r2SCAN meta-GGA run on gamma0-Li2ZnSiO4 (remark: without LO-TO splitting) finished: highest-frequency Γ mode without LO–TO splitting = 1025 cm-1
r2SCAN and HSE06 run on KNaEuNbO5 (space group P4/nmm) finished: highest polar longitudinal optical phonon frequency = 849 cm-1
r2SCAN meta-GGA run on HfTiSnO6 (space group P42nm), at 300 K finished: median heat-carrier MFP = 40 nm, v_median of heat-carrying phonons = 3.4 km s⁻¹, median lifetime of heat-carrying phonons = 9.4 ps
r2SCAN+U run on ZnNiCoF6 (space group P-31c) finished: frequency of the highest phonon mode = 509 cm-1, highest longitudinal-optic mode frequency at the Brillouin zone centre = 506 cm-1, DOS-weighted average phonon frequency ωav = 273 cm-1, TD derived from the average phonon frequency = 525 K, width of the largest phonon bandgap = 0 cm-1, vibrational energy at 0 K = 50.9 meV atom⁻¹
r2SCAN meta-GGA run on CsLi2BS3 (space group Pnma), at 300 K finished: lattice thermal conductivity along the a axis = 0.55 W m⁻¹ K⁻¹, lattice thermal conductivity along the b axis = 0.66 W m⁻¹ K⁻¹, c-axis phonon thermal conductivity kph = 0.59 W m⁻¹ K⁻¹
r2SCAN with spin–orbit coupling run on Cu2MoTe4 (space group I-42m) (remark: The undoped crystal's own electrons and holes change the coefficient by 10 μV/K or more up to 10¹⁹ per cm³ at 600 K and up to 10²⁰ at 900 K, and the second set's often at heavier doping and lower temperature too. Those values hang on the gap, and on giving electrons and holes the same relaxation time. r2SCAN usually makes a gap too narrow. HSE06 gives these bands a gap of 0.71 eV) finished: Seebeck coefficient S of the undoped material at 300 K = 293 uV/K, Seebeck coefficient S of the undoped material at 600 K = 174 uV/K, Seebeck coefficient S of the undoped material at 900 K = 141 uV/K
r2SCAN with spin–orbit coupling run on B-Nb2O5 (space group C2/c), holes finished: peak relaxation-time-normalized power factor at 300 K = 9.2 ×10¹⁰ W/(m K² s), peak relaxation-time-normalized power factor at 600 K = 19 ×10¹⁰ W/(m K² s), peak relaxation-time-normalized power factor at 900 K = 27 ×10¹⁰ W/(m K² s)
r2SCAN meta-GGA run on Ti3Pt4Bi2Sb2 (space group I-42m), at 300 K finished: lattice thermal conductivity along the a axis = 9.9 W m⁻¹ K⁻¹, lattice thermal conductivity along the b axis = 9.9 W m⁻¹ K⁻¹, c-axis phonon thermal conductivity kph = 9.4 W m⁻¹ K⁻¹
r2SCAN meta-GGA run on SrMoO4 (space group P21/c) finished: frequency of the most intense IR-active phonon = 823 cm-1, intensity of the strongest IR band = 856 km/mol, summed IR intensity ΣI_IR = 3322 km/mol, highest polar longitudinal optical phonon frequency = 938 cm-1
r2SCAN+rVV10 run on FeSn2(CN)6 (space group P-3) finished: centroid of the Fe-projected phonon DOS = 360 cm-1, centroid of the Sn-projected phonon DOS = 110 cm-1, centroid of the C-projected phonon DOS = 744 cm-1, centroid of the N-projected phonon DOS = 552 cm-1
r2SCAN with spin–orbit coupling run on SrCaMgF6 (space group P-31c), p-type conduction (remark: The holes are so heavy that they may hop rather than move in bands, which the calculation assumes) finished: thermoelectric power at 900 K and a carrier density of 1e+18 cm⁻³ = 925 uV/K, thermoelectric power at 900 K and a carrier density of 1e+19 cm⁻³ = 727 uV/K, thermoelectric power at 900 K and a carrier density of 1e+20 cm⁻³ = 528 uV/K, thermoelectric power at 900 K and a carrier density of 1e+21 cm⁻³ = 329 uV/K
r2SCAN+rVV10 run on CuAlP2S6 (space group R3) finished: S c-axis RMS displacement at 298 K = 0.138 angstrom, √⟨u_⊥c²⟩ of S at 298 K = 0.093 angstrom